Computed values

InGaZnO4 in the amorphous phase, Zn atom (bonded to 4 O; 3.80 Å from the defect) at an O vacancy (charge 0; the missing O was bonded to 2 Ga and 1 Zn; nearest metals Ga at 1.6 Å, Ga at 1.6 Å, Zn at 2.0 Å, Zn at 3.8 Å and In at 3.8 Å) / HSE06 on r2SCAN geometries (remark: such values missed their lab check; a learned potential made the glass) / zinc-67 quadrupolar coupling C_Q: -25.3 MHz